DFT results

| Formula | Symmetry | System | Theory | Remark | Result |
|---|---|---|---|---|---|
| SrWO4 (strontium tungstate) | C2/c, monoclinic | gold dopant on a tungsten site (Au_W), site fraction 1/4 | DD-RSH-CAM | doubtful | computed width of the largest electronic gap close to E_F 3.440 eV |
| PbSe2 | Pa-3 | Cl substituting for Se, 1 in 16 | PET-MAD-S 1.6 (machine-learned potential) | - | substitution energy -1.17 eV |
| BaSr3Ir8Cu2Sb6 | Fmm2 | - | PET-OMat-S (machine-learned potential) | - | bulk modulus B 110 GPa |
| (010)-oriented ordered Cd0.75Zn0.25Te surface | Pmc2_1, orthorhombic | 15.6 Å thin film | SOGGA | doubtful: it includes the strain energy of another functional's geometry | surface energy per unit area 0.26 J m⁻² |
| Ga2In4P3Sb3 | P1, triclinic | neutral vacancy on the indium sublattice (V_In) (site 1 of 4), 36-atom supercell, referenced to the pure elements | GGA-PBEsol | - | formation energy E_f 2.06 eV |
| CaRhAl11 | P-1 | neutral Ca-on-Al antisite (next to 10 Al), 26-atom cell, from the pure elements | optB88-vdW | doubtful: it includes the strain energy of another functional's geometry | formation energy E_f 1.13 eV |
| Cu13Au2 | P-1, triclinic | mercury dopant on a gold site (Hg_Au), site fraction 1/4 | HSE | - | substitution energy 0.45 eV |
| In5CaO8 | F-43m, cubic | neutral vacancy on the oxygen sublattice (V_O) (next to 1 Ca and 3 In), 56-atom supercell, referenced to the pure elements | r²SCAN | doubtful | formation energy E_f 4.78 eV |
| (010)-oriented Ir2YB2 surface | Fddd, orthorhombic | 4.6 Å thin film | HSE | - | electronic density of states near the Fermi level (within about 0.2 eV) 0.535 states/eV per atom |
| RbSO4F | P-1, triclinic | phosphorus dopant on a sulfur site (P_S), x_P = 16.7% | HSE | - | computed width of the largest electronic gap close to E_F 3.493 eV; computed HOMO-LUMO energy gap ΔE_HL 2.286 eV; net spin magnetic moment per cell 1 μ_B; maximum local spin moment 0.419 μ_B |
| (010)-oriented ScCa2SbO6 surface | P2_1/c, monoclinic | 5.6 Å thin film | GGA-PBEsol | - | ionization energy 5.63 eV |
| Ag3Y3Si2Ge | P31m, trigonal | - | HSE | - | electronic density of states near the Fermi level (within about 0.4 eV) 0.108 states/eV per atom |
| stannite-type CZGS | - | platinum dopant on a zinc site (Pt_Zn), site fraction 1/4 | HSE | doubtful: it includes the strain energy of another functional's geometry | substitution energy 2.84 eV |
| Pt2IrMo3 | P2/m, monoclinic | - | HSE | doubtful: it includes the strain energy of another functional's geometry | heat of formation -0.38 eV/atom |
| (100)-oriented Pt2Ir2La2P3 surface | I-4m2, tetragonal | 6.1 Å thin film | HSE | doubtful: it includes the strain energy of another functional's geometry | surface energy per unit area 1.64 J m⁻² |
| B2AsP | P-4m2 | neutral B vacancy, 32-atom cell | GGA-PBEsol | - | computed width of the largest electronic gap close to E_F 0.437 eV; computed HOMO-LUMO energy gap ΔE_HL 0.000 eV |
| AlTi8Sb2 | C2/m, monoclinic | - | GGA-PBEsol | - | Debye temperature from elastic wave velocities 308.4 K |
| Ag3K3As2 | R-3m, rhombohedral | germanium dopant on an arsenic site (Ge_As), site fraction 1/8 | HSE | - | net spin magnetic moment per cell 1 μ_B; maximum local spin moment 0.249 μ_B |
| Al4In8P6Sb5As | Cm, monoclinic | - | PET-OMat-S (machine-learned potential) | - | ΔH_mix relative to In4Al2P3As3 (P3m1) and In4Al2P3Sb3 (P3m1) 3.220 meV atom⁻¹ |
| (110)-oriented Al5Ni4Rh surface | P4/mmm, tetragonal | 8.2 Å thin film | r2SCAN+rVV10 | doubtful: it includes the strain energy of another functional's geometry | surface energy per unit area 2.04 J m⁻² |
| Sn5Si | Cmc21 | - | GGA-PBEsol | - | V/N 34.7 Å³/atom |
| VAuAg2S4 | I-42m, tetragonal | neutral vacancy on the vanadium sublattice (v_V), 32-atom simulation cell | r²SCAN | - | electronic density of states near the Fermi level (within about 0.4 eV) 0.467 states/eV per atom |
| AlAu6La2 | P-3m1, trigonal | neutral antisite gold on the lanthanum sublattice (Au_La), 27-atom supercell, referenced to the pure elements | r²SCAN | - | formation energy E_f 3.41 eV |
| In5Ni2Zr | I4/mmm, tetragonal | - | DFT-LDA | doubtful: it includes the strain energy of another functional's geometry | heat of formation -0.21 eV/atom |